* MoSeTe [P6<sub>3</sub>mc], nanosheet, 1 layer: GGA-PBE (remark: doubtful: it includes the strain energy of another functional's geometry) formation energy -0.46 eV per atom
* BiNaSe<sub>2</sub> [R3m], neutral antisite Se on the Bi sublattice, 32-atom cell: DFT-LDA (remark: doubtful) net spin magnetic moment per cell 0.004 μB, maximum local spin moment 0.001 μB
* Ta<sub>2</sub>BaLi<sub>2</sub>O<sub>7</sub> [I4/mmm], neutral vacant Li site, 24-atom cell: PBE0 (remark: doubtful) net spin magnetic moment per cell 0.500 μB, maximum local spin moment 0.163 μB
* HgCd<sub>2</sub>S<sub>2</sub>Se [P3m1], neutral antisite Hg on the Cd sublattice (next to 4 S), 24-atom cell, from the pure elements: PET-MAD-S 1.6 (machine-learned potential) formation enthalpy 1.20 eV